Simulation summary

## hexagonal CaAs2O6 (P63/mcm), at 600 K
r2SCAN results
median velocity of phonons carrying heat along the worst-conducting direction: 2.6 km s⁻¹
τ_median of heat carriers along the axis of smallest κ: 6.3 ps